Simulation summary

At the rev-vdW-DF2 on r²SCAN+rVV10 geometries level, one Ag atom on free-standing monolayer h-BN with a single B vacancy, at 6% biaxial tension (remark: the same calculation in r2SCAN+rVV10 missed its lab check) shows an adsorption energy at the most stable site, relative to the isolated atom (positive = bound) of 4.18 eV, a saddle-point energy for passing through, measured from the free-atom limit of -3.50 eV, a most favourable site energy, adatom on the perfect sheet taken as zero of -3.96 eV and a relative energy of the pass-through transition state (zero: adatom on pristine sheet) of -3.28 eV. At the RPBE on r²SCAN+rVV10 geometries level, one Ta atom on unsupported monolayer 1H-MoS2 with a 21.8° tilt boundary of pentagon-heptagon pairs, Mo-Mo bonded (remark: the same calculation in r2SCAN+rVV10 missed its lab check) shows an adsorption energy at the most stable site, relative to the isolated atom (positive = bound) of 6.33 eV, a saddle-point energy for passing through, measured from the free-atom limit of -5.32 eV, a most favourable site energy, adatom on the perfect sheet taken as zero of -4.02 eV and a relative energy of the pass-through transition state (zero: adatom on pristine sheet) of -3.01 eV. According to HSE06+rVV10 on r²SCAN+rVV10 geometries, an isolated Re atom on unsupported graphene with a carbon divacancy (remark: the same calculation in r2SCAN+rVV10 missed its lab check; a second code binds it more weakly) has an adsorption energy at the most stable site, relative to the isolated atom (positive = bound) of 8.18 eV and a saddle-point energy for passing through, measured from the free-atom limit of -6.70 eV. At the RPBE on r²SCAN+rVV10 geometries level, single Al atom on free-standing monolayer 1H-MoS2 with one S of the top layer substituted by O (remark: the same calculation in r2SCAN+rVV10 missed its lab check) shows an adsorption energy at the most stable site, relative to the isolated atom (positive = bound) of 1.55 eV, a saddle-point energy for passing through, measured from the free-atom limit of 2.52 eV, a most favourable site energy, adatom on the perfect sheet taken as zero of -0.56 eV and a relative energy of the pass-through transition state (zero: adatom on pristine sheet) of 3.51 eV. At the RPBE on r²SCAN+rVV10 geometries level, one gallium atom on an unsupported 1T-phase PtSe2 monolayer with one selenium vacancy on the upper side (remark: the same calculation in r2SCAN+rVV10 missed its lab check; may not be converged) shows an adsorption energy at the most stable site, relative to the isolated atom (positive = bound) of 2.50 eV, a saddle-point energy for passing through, measured from the free-atom limit of -1.17 eV, a most favourable site energy, adatom on the perfect sheet taken as zero of -1.30 eV and a relative energy of the pass-through transition state (zero: adatom on pristine sheet) of 0.03 eV. According to rev-vdW-DF2 on r²SCAN+rVV10 geometries, one Ni atom on free-standing monolayer h-BN with a four-atom hole (one B and its three neighbours) (remark: the same calculation in r2SCAN+rVV10 missed its lab check) has an adsorption energy at the most stable site, relative to the isolated atom (positive = bound) of 3.98 eV and a most favourable site energy, adatom on the perfect sheet taken as zero of -2.87 eV. According to r²SCAN+rVV10, Sn single atom on suspended monolayer h-BN with a single V_B defect (remark: this method missed its lab check) has an adsorption energy at the most stable site, relative to the isolated atom (positive = bound) of 7.55 eV, an E_f at the lowest-energy site (μ_Sn = bulk Sn) of -4.16 eV and a most favourable site energy, adatom on the perfect sheet taken as zero of -6.99 eV. At the rev-vdW-DF2 level, one yttrium atom on an unsupported 1H-NbS2 monolayer with a pair of sulfur vacancies stacked directly above one another in the two faces (remark: the same calculation in r2SCAN+rVV10 missed its lab check; a lower state that displaces an atom of the sheet isn't counted) shows an adsorption energy at the most stable site, relative to the isolated atom (positive = bound) of 6.58 eV, an E_f at the lowest-energy site (μ_Y = bulk Y) of -2.35 eV and a most favourable site energy, adatom on the perfect sheet taken as zero of 0.61 eV. According to RPBE on r²SCAN+rVV10 geometries, Cu adatom on free-standing h-BN monolayer containing a four-atom nanopore (one N and its three nearest neighbours) with O in place of its 6 rim atoms (remark: the same calculation in r2SCAN+rVV10 missed its lab check) has an adsorption energy at the most stable site, relative to the isolated atom (positive = bound) of -0.22 eV, a saddle-point energy for passing through, measured from the free-atom limit of 0.94 eV, a most favourable site energy, adatom on the perfect sheet taken as zero of 0.10 eV and a relative energy of the pass-through transition state (zero: adatom on pristine sheet) of 0.82 eV. At the HSE06+rVV10 on r²SCAN+rVV10 geometries level, one Ca atom on free-standing pristine hexagonal bilayer SiO2 (remark: the same calculation in r2SCAN+rVV10 missed its lab check) shows an adsorption energy at the most stable site, relative to the isolated atom (positive = bound) of 0.01 eV and a saddle-point energy for passing through, measured from the free-atom limit of 1.56 eV. At the RPBE on r²SCAN+rVV10 geometries level, individual Pb atom on a free-standing 1H-MoS2 membrane with a defect cut from its upper face by removing one Mo and three S atoms bonded to it (remark: the same calculation in r2SCAN+rVV10 missed its lab check) shows an adsorption energy at the most stable site, relative to the isolated atom (positive = bound) of 2.55 eV, a saddle-point energy for passing through, measured from the free-atom limit of -0.77 eV, a most favourable site energy, adatom on the perfect sheet taken as zero of -1.95 eV and a relative energy of the pass-through transition state (zero: adatom on pristine sheet) of -0.18 eV. According to rev-vdW-DF2, one sodium atom on an unsupported 1H-NbS2 monolayer with a pair of sulfur vacancies stacked directly above one another in the two faces (remark: the same calculation in r2SCAN+rVV10 missed its lab check; a lower state that displaces an atom of the sheet isn't counted) has an adsorption energy at the most stable site, relative to the isolated atom (positive = bound) of 2.75 eV, an E_f at the lowest-energy site (μ_Na = bulk Na) of -1.73 eV and a most favourable site energy, adatom on the perfect sheet taken as zero of 0.44 eV. At the RPBE on r²SCAN+rVV10 geometries level, one Sb atom on free-standing graphene with a single C vacancy (remark: the same calculation in r2SCAN+rVV10 missed its lab check) shows an adsorption energy at the most stable site, relative to the isolated atom (positive = bound) of 4.42 eV, a saddle-point energy for passing through, measured from the free-atom limit of 1.32 eV, a most favourable site energy, adatom on the perfect sheet taken as zero of -4.51 eV and a relative energy of the pass-through transition state (zero: adatom on pristine sheet) of 1.23 eV. According to HSE06+rVV10 on r²SCAN+rVV10 geometries, one Co atom on free-standing monolayer h-BN with a single B vacancy, at 4% biaxial tension (remark: the same calculation in r2SCAN+rVV10 missed its lab check) has an adsorption energy at the most stable site, relative to the isolated atom (positive = bound) of 8.30 eV and a most favourable site energy, adatom on the perfect sheet taken as zero of -7.91 eV. According to HSE06+rVV10 on r²SCAN+rVV10 geometries, Cu adatom on a free-standing 1H-WSe2 monolayer with two neighbouring V_Se2 column vacancies, top and bottom Se missing in each (remark: the same calculation in r2SCAN+rVV10 missed its lab check) has an adsorption energy at the most stable site, relative to the isolated atom (positive = bound) of 3.18 eV, a saddle-point energy for passing through, measured from the free-atom limit of -1.95 eV, a most favourable site energy, adatom on the perfect sheet taken as zero of -2.27 eV and a relative energy of the pass-through transition state (zero: adatom on pristine sheet) of -1.03 eV. At the HSE06+rVV10 on r²SCAN+rVV10 geometries level, Rh (single atom) / free-standing pristine 1L 1H-MoS2 (remark: the same calculation in r2SCAN+rVV10 missed its lab check) shows an adsorption energy at the most stable site, relative to the isolated atom (positive = bound) of 2.64 eV and a saddle-point energy for passing through, measured from the free-atom limit of 1.19 eV. At the rev-vdW-DF2 on r²SCAN+rVV10 geometries level, one Al atom on free-standing graphene with a single C vacancy (remark: the same calculation in r2SCAN+rVV10 missed its lab check) shows an adsorption energy at the most stable site, relative to the isolated atom (positive = bound) of 5.41 eV, a saddle-point energy for passing through, measured from the free-atom limit of -3.81 eV, a most favourable site energy, adatom on the perfect sheet taken as zero of -4.27 eV and a relative energy of the pass-through transition state (zero: adatom on pristine sheet) of -2.67 eV. According to HSE06+rVV10 on r²SCAN+rVV10 geometries, one strontium atom on free-standing graphene with a six-atom hole (one ring) whose 6 rim atoms are replaced by nitrogen (remark: the same calculation in r2SCAN+rVV10 missed its lab check) has an adsorption energy at the most stable site, relative to the isolated atom (positive = bound) of 7.40 eV and a most favourable site energy, adatom on the perfect sheet taken as zero of -6.39 eV. At the rev-vdW-DF2 on r²SCAN+rVV10 geometries level, single W atom on suspended graphene with one C vacancy and N substituted at all 3 rim sites (remark: the same calculation in r2SCAN+rVV10 missed its lab check; a lower state that displaces an atom of the sheet isn't counted) shows an adsorption energy at the most stable site, relative to the isolated atom (positive = bound) of 6.49 eV and a most favourable site energy, adatom on the perfect sheet taken as zero of -5.81 eV. According to RPBE on r²SCAN+rVV10 geometries, one Ru atom on free-standing monolayer 1H-WSe2 with a vacancy of one W and all its six Se neighbours (remark: the same calculation in r2SCAN+rVV10 missed its lab check; the empty opening is metastable) has an adsorption energy at the most stable site, relative to the isolated atom (positive = bound) of 6.06 eV and a most favourable site energy, adatom on the perfect sheet taken as zero of -4.46 eV. At the HSE06+rVV10 on r²SCAN+rVV10 geometries level, isolated Na atom on suspended pristine bilayer SiO2 (hexagonal) (remark: the same calculation in r2SCAN+rVV10 missed its lab check) shows an adsorption energy at the most stable site, relative to the isolated atom (positive = bound) of 0.08 eV and a saddle-point energy for passing through, measured from the free-atom limit of 0.57 eV. At the rev-vdW-DF2 on r²SCAN+rVV10 geometries level, single Bi atom on free-standing monolayer 1H-WSe2 with one Se of the top layer substituted by O (remark: the same calculation in r2SCAN+rVV10 missed its lab check) shows an adsorption energy at the most stable site, relative to the isolated atom (positive = bound) of 0.47 eV, a saddle-point energy for passing through, measured from the free-atom limit of 5.42 eV, a most favourable site energy, adatom on the perfect sheet taken as zero of -0.14 eV and a relative energy of the pass-through transition state (zero: adatom on pristine sheet) of 5.75 eV. According to rev-vdW-DF2, one zinc atom on an unsupported 1H-NbS2 monolayer with a pair of sulfur vacancies stacked directly above one another in the two faces (remark: the same calculation in r2SCAN+rVV10 missed its lab check) has an adsorption energy at the most stable site, relative to the isolated atom (positive = bound) of 1.53 eV, a saddle-point energy for passing through, measured from the free-atom limit of 0.23 eV, an E_f at the lowest-energy site (μ_Zn = bulk Zn) of -0.43 eV, an energy relative to bulk Zn at the transition state for passing through of 1.33 eV, a most favourable site energy, adatom on the perfect sheet taken as zero of -0.37 eV and a relative energy of the pass-through transition state (zero: adatom on pristine sheet) of 1.39 eV. According to PBEsol on rescaled r²SCAN geometries, the Ti-C pair (Ti on Al's site and C off-centre on a vacant Ni site) in NiAl (Pm-3m) (CsCl type structure, 108-site supercell, 1.96 Å apart, on lattice sites 2.48 Å apart, sharing 3 host neighbours, C beside 1 Ni and 3 Al) (remark: not checked against measurements; the lone C has another site of nearly the same energy; may include binding to the vacancy beside C) has an E_bind (> 0 attractive, < 0 repulsive) of 0.852 eV. According to RPBE on r²SCAN+rVV10 geometries, single W atom on freestanding 1H-MoS2 monolayer with two adjacent S vacancies in the top S layer (remark: the same calculation in r2SCAN+rVV10 missed its lab check; a lower state that displaces an atom of the sheet isn't counted) has an adsorption energy at the most stable site, relative to the isolated atom (positive = bound) of 5.01 eV and a most favourable site energy, adatom on the perfect sheet taken as zero of -3.70 eV. According to r²SCAN, the Al-H pair (Al on Ru's site and interstitial H) in Ru (P63/mmc) (96-site supercell, 4.28 Å apart, sharing 1 host neighbour, H beside 6 Ru) (remark: not checked against measurements) has an E_bind (> 0 attractive, < 0 repulsive) of -0.003 eV. At the HSE06+rVV10 on r²SCAN+rVV10 geometries level, single K atom on freestanding 1H-WS2 monolayer with one S vacancy in the top S layer (remark: the same calculation in r2SCAN+rVV10 missed its lab check) shows an adsorption energy at the most stable site, relative to the isolated atom (positive = bound) of 2.65 eV, a saddle-point energy for passing through, measured from the free-atom limit of 8.43 eV, a most favourable site energy, adatom on the perfect sheet taken as zero of -1.25 eV and a relative energy of the pass-through transition state (zero: adatom on pristine sheet) of 9.83 eV. According to r²SCAN+rVV10, one ruthenium atom on an unsupported 1T-phase TiS2 monolayer with one sulfur vacancy on the upper side (remark: this method missed its lab check; a lower state that displaces an atom of the sheet isn't counted) has an adsorption energy at the most stable site, relative to the isolated atom (positive = bound) of 4.93 eV, an E_f at the lowest-energy site (μ_Ru = bulk Ru) of 1.74 eV and a most favourable site energy, adatom on the perfect sheet taken as zero of 0.03 eV. According to PBEsol on rescaled r²SCAN geometries, a pair of Mn atoms, each substituting for Co, in cobalt (Fm-3m, No. 225) (108-site supercell, 3.52 Å apart, on lattice sites 3.51 Å apart, sharing 4 host neighbours, parallel moments) (remark: the same calculation in r2SCAN missed its lab check on indium's pairs in Cu and Ag) has an E_bind (> 0 attractive, < 0 repulsive) of -0.023 eV. At the RPBE on rescaled r²SCAN geometries level, the Cu-S pair (Cu on Al's site and S off-centre on a vacant Al site) in Al (Fm-3m) (108-site supercell, 5.08 Å apart, on lattice sites 4.88 Å apart, sharing no host neighbours, S beside 3 Al) (remark: the same calculation in r2SCAN missed its lab check on indium's pairs in Cu and Ag; takes r2SCAN's k-mesh correction, which is too large for this functional; may include binding to the vacancy beside S; may not be converged with the k-mesh) shows an E_bind (> 0 attractive, < 0 repulsive) of 0.060 eV. According to r²SCAN+rVV10, one Nb atom on free-standing monolayer 1H-WSe2 with one W vacancy (remark: this method missed its lab check) has an adsorption energy at the most stable site, relative to the isolated atom (positive = bound) of 13.21 eV, a saddle-point energy for passing through, measured from the free-atom limit of -5.36 eV, an E_f at the lowest-energy site (μ_Nb = bulk Nb) of -6.44 eV, an energy relative to bulk Nb at the transition state for passing through of 1.40 eV, a most favourable site energy, adatom on the perfect sheet taken as zero of -11.51 eV and a relative energy of the pass-through transition state (zero: adatom on pristine sheet) of -3.67 eV. According to r²SCAN+rVV10, Mo single atom on suspended monolayer h-BN with a single V_B defect (remark: this method missed its lab check) has an adsorption energy at the most stable site, relative to the isolated atom (positive = bound) of 9.26 eV, a saddle-point energy for passing through, measured from the free-atom limit of -7.03 eV, an E_f at the lowest-energy site (μ_Mo = bulk Mo) of -3.27 eV, an energy relative to bulk Mo at the transition state for passing through of -1.04 eV, a most favourable site energy, adatom on the perfect sheet taken as zero of -9.01 eV and a relative energy of the pass-through transition state (zero: adatom on pristine sheet) of -6.78 eV.